Computed values

methylated a-SiO₂ slab modeling SiOCH, bearing 2.8 Si-CH₃ groups and 1.4 OH groups per nm², triisobutylaluminium adsorbed, A = 1.45 nm² per cell by transition-state theory on optB88-vdW//r2SCAN+rVV10 (remark: not checked against measurements; crowded by its periodic images; one patch of a glass that a learned potential made; the slab may have a lower form) → activation energy for molecular desorption from the Arrhenius equation at 250 °C 1.46 eV, log10 of the first-order rate constant for molecular desorption in s⁻¹ at 150 °C 2.5, log10 of the first-order rate constant for molecular desorption in s⁻¹ at 250 °C 5.9, log10 of the first-order rate constant for molecular desorption in s⁻¹ at 350 °C 8.1, log10 of the first-order rate constant for molecular desorption in s⁻¹ at 450 °C 9.7
amorphous HfO₂ surface with an OH density of 6.7 nm⁻², tricarbonyl(1,3-cyclohexadiene)ruthenium adsorbed, A = 1.19 nm² per cell by transition-state theory on rev-vdW-DF2//r2SCAN+rVV10 (remark: not checked against measurements; one patch of a glass that a learned potential made) → activation energy for molecular desorption from the Arrhenius equation at 250 °C 0.73 eV, log10 of the first-order rate constant for molecular desorption in s⁻¹ at 150 °C 9.2, log10 of the first-order rate constant for molecular desorption in s⁻¹ at 250 °C 10.9, log10 of the first-order rate constant for molecular desorption in s⁻¹ at 350 °C 12.0, log10 of the first-order rate constant for molecular desorption in s⁻¹ at 450 °C 12.8
clean tungsten (110) surface, bis(ethylbenzene)molybdenum adsorbed, A = 1.13 nm² per cell by transition-state theory on r2SCAN+rVV10 (remark: a lower, reacted state exists; a structure isn't fully relaxed; crowded by its periodic images; the adsorbed molecule has a nearly broken bond) → activation energy for molecular desorption from the Arrhenius equation at 250 °C 4.79 eV, log10 of the prefactor of molecular desorption in s⁻¹ at 250 °C 18.0, log10 of the first-order rate constant for molecular desorption in s⁻¹ at 150 °C -39.1, log10 of the first-order rate constant for molecular desorption in s⁻¹ at 250 °C -28.1, log10 of the first-order rate constant for molecular desorption in s⁻¹ at 350 °C -20.8, log10 of the first-order rate constant for molecular desorption in s⁻¹ at 450 °C -15.5
clean copper (111) surface, HfCl4 adsorbed, A = 0.88 nm² per cell by transition-state theory on rev-vdW-DF2//r2SCAN+rVV10 (remark: this method missed its lab check on desorption) → activation energy for molecular desorption from the Arrhenius equation at 250 °C 0.61 eV, log10 of the first-order rate constant for molecular desorption in s⁻¹ at 150 °C 9.2, log10 of the first-order rate constant for molecular desorption in s⁻¹ at 250 °C 10.6, log10 of the first-order rate constant for molecular desorption in s⁻¹ at 350 °C 11.6, log10 of the first-order rate constant for molecular desorption in s⁻¹ at 450 °C 12.2
β-Si3N4(0001) with 6.0 OH and 6.0 NH per nm², (1,3-cyclohexadiene)(p-cymene)ruthenium adsorbed, 1.50 nm² cell by transition-state theory on optB88-vdW//r2SCAN+rVV10 (remark: not checked against measurements; the slab has a lower form) → activation energy for molecular desorption from the Arrhenius equation at 250 °C 0.91 eV, log10 of the first-order rate constant for molecular desorption in s⁻¹ at 150 °C 7.7, log10 of the first-order rate constant for molecular desorption in s⁻¹ at 250 °C 9.8, log10 of the first-order rate constant for molecular desorption in s⁻¹ at 350 °C 11.2, log10 of the first-order rate constant for molecular desorption in s⁻¹ at 450 °C 12.2
clean molybdenum (110) surface, MoO2Cl2 adsorbed on a full inhibitor layer of methanesulfonic acid (bound by MeSO3H → CH3SO3* + ½ H2; 5.9 per nm²), less one molecule per cell,, A = 1.54 nm² per cell by transition-state theory on rev-vdW-DF2//r2SCAN+rVV10 (remark: not checked against measurements; the reference layer relaxed to a lower form; with estimated vibrations) → activation energy for molecular desorption from the Arrhenius equation at 400 °C 1.02 eV, log10 of the first-order rate constant for molecular desorption in s⁻¹ at 250 °C 8.3, log10 of the first-order rate constant for molecular desorption in s⁻¹ at 400 °C 10.5, log10 of the first-order rate constant for molecular desorption in s⁻¹ at 550 °C 11.9
amorphous Ta₂O₅ surface with an OH density of 4.7 nm⁻², aniline adsorbed, A = 1.27 nm² per cell by transition-state theory on rev-vdW-DF2//r2SCAN+rVV10 (remark: not checked against measurements; one patch of a glass that a learned potential made; the slab has a lower form) → activation energy for molecular desorption from the Arrhenius equation at 250 °C 1.22 eV, log10 of the first-order rate constant for molecular desorption in s⁻¹ at 150 °C 3.5, log10 of the first-order rate constant for molecular desorption in s⁻¹ at 250 °C 6.3, log10 of the first-order rate constant for molecular desorption in s⁻¹ at 350 °C 8.2, log10 of the first-order rate constant for molecular desorption in s⁻¹ at 450 °C 9.5
amorphous TiO2 with 4.1 OH per nm², H2O adsorbed on a full inhibitor layer of bis(dimethylamino)dimethylsilane (bound by SiMe2(NMe2)2 + H* → SiC4H12N* + C2H7N; 2.0 per nm²), 1.46 nm² cell by transition-state theory on HSE06-D3(BJ)//r2SCAN+rVV10 (remark: r2SCAN+rVV10 missed its lab check on layers' densities and losses; one patch of a glass that a learned potential made) → activation energy for molecular desorption from the Arrhenius equation at 250 °C 0.55 eV, log10 of the first-order rate constant for molecular desorption in s⁻¹ at 150 °C 10.2, log10 of the first-order rate constant for molecular desorption in s⁻¹ at 250 °C 11.4, log10 of the first-order rate constant for molecular desorption in s⁻¹ at 350 °C 12.3, log10 of the first-order rate constant for molecular desorption in s⁻¹ at 450 °C 12.9
bare TiN(100), MoO2Cl2 adsorbed on a full inhibitor layer of CF3COOH (bound by CF3COOH → C2O2F3* + ½ H2; 5.6 per nm²), less one molecule per cell,, 1.78 nm² cell by transition-state theory on optB88-vdW//r2SCAN+rVV10 (remark: not checked against measurements; with estimated vibrations) → activation energy for molecular desorption from the Arrhenius equation at 400 °C 1.64 eV, log10 of the first-order rate constant for molecular desorption in s⁻¹ at 250 °C 3.2, log10 of the first-order rate constant for molecular desorption in s⁻¹ at 400 °C 6.8, log10 of the first-order rate constant for molecular desorption in s⁻¹ at 550 °C 9.0
clean ruthenium (0001) surface, bis(ethylcyclopentadienyl)ruthenium adsorbed on a full inhibitor layer of methanethiol (bound by MeSH → CH3S* + ½ H2; 6.3 per nm²), less one molecule per cell,, A = 1.57 nm² per cell by transition-state theory on optB88-vdW//r2SCAN+rVV10 (remark: not checked against measurements; with estimated vibrations) → activation energy for molecular desorption from the Arrhenius equation at 250 °C 0.82 eV, log10 of the first-order rate constant for molecular desorption in s⁻¹ at 150 °C 8.5, log10 of the first-order rate constant for molecular desorption in s⁻¹ at 250 °C 10.4, log10 of the first-order rate constant for molecular desorption in s⁻¹ at 350 °C 11.6
amorphous Al₂O₃ surface with an OH density of 7.2 nm⁻², Mo(CO)6 adsorbed on a full inhibitor layer of (dimethylamino)trimethylsilane (bound by SiMe3(NMe2) + H* → SiC3H9* + C2H7N; 2.7 per nm²), A = 1.11 nm² per cell by transition-state theory on r2SCAN+rVV10 (remark: not checked against measurements; one patch of a glass that a learned potential made; the slab has a lower form; with estimated vibrations) → activation energy for molecular desorption from the Arrhenius equation at 250 °C 0.51 eV, log10 of the prefactor of molecular desorption in s⁻¹ at 250 °C 16.4, log10 of the first-order rate constant for molecular desorption in s⁻¹ at 150 °C 10.3, log10 of the first-order rate constant for molecular desorption in s⁻¹ at 250 °C 11.5, log10 of the first-order rate constant for molecular desorption in s⁻¹ at 350 °C 12.3